Calculated properties

Formula & Symmetry & Functional & Result \\
\hline
HfSnO$_{3}$ & P2$_{1}$/c, monoclinic & DFT (r2SCAN) & net spin moment 0.0 μ_B/atom \\
AuZn$_{16}$Ge$_{8}$Si$_{8}$As$_{31}$ & P1, triclinic & r2SCANh & computed band gap including spin-orbit coupling 1.13 eV; density 5.17 g/cm^3; ΔE vs. competing phases 18 meV/atom \\